Computed values

When LiMg4In (space group Amm2) is calculated with DFT (r2SCAN), the volumetric elastic modulus is 38 GPa, the elastic shear modulus is 22 GPa and the elastic modulus (E) is 54 GPa.
We ran DFT (r2SCAN) on spinel Sn3N4 and found that its largest principal effective mass of holes is 2.33 m_0, its energy separation to the next band at the valence band maximum is 0.00 eV, its minimum energy separation to the next conduction band for states near the CBM is 1.26 eV and its minimum splitting between the top two valence bands near the VBM is 0.00 eV.
When ScMg2Al (space group P4/mmm) is calculated with r²SCAN, from the optical spectrum, the ħω_p (Drude) is 4.98 eV.
We ran r²SCAN+rVV10 on SbTe (space group P-3m1) and found that its net magnetization is 0.00 μB/atom.
When Li3PdSi2 (space group I41/amd) is calculated with DFT (r2SCAN), the E_form is -0.47 eV per atom.
We ran DFT (r2SCAN) on PdBi (space group P63/mmc) and found that its phonon-limited resistivity along the most conductive direction at 300 K is 10.39 micro-ohm cm.
We ran DFT (r2SCAN) on SrPdIn4 (space group Cmcm) and found that its E_form is -0.55 eV per atom.
When Hf2Nb4Ag (space group I4/mmm) is calculated with DFT (r2SCAN), the E_form is -0.01 eV per atom.